crystal, case, theory, lowest unoccupied energy level of the slab relative to vacuum after the reaction step and removal of any gaseous product [eV]
α-cristobalite SiO2(101) surface with 4.9 single silanols/nm², "etch step (*CH2)SiF3 + HCl(g) → *CH3 + SiClF3(g) (HCl breaking the last Si-C back bond), supercell cross-section 1.63 nm²", HSE06-D3(BJ)//r2SCAN+rVV10, -1.28